First-principles data

We ran DFT-r2SCAN on SrCu$_2$S$_4$ in I4$_1$/a (remark: doubtful: two programs disagree under PBEsol) and found that its a-axis length is 7.234 Å and its unit-cell parameter c is 11.21 Å. When TiCo$_5$Al$_4$ in P4/mmm is calculated with DFT-PBEsol, the reflectance (589 nm) is 51.94 %, the optical constant n at 589 nm is 3.391, the optical constant n at 193 nm is 1.886 and the extinction coefficient k at 193 nm is 2.280. When ScCrMo4 in C2/m is calculated with DFT-r2SCAN, the average volume per atom is 16 Å3/atom. When Mo$_2$Ru$_3$Ni$_3$ in P$\bar{6}$m2 is calculated with DFT (LDA) (remark: doubtful: it includes the strain energy of another functional's geometry), the formation energy per atom is 0.0 eV/atom.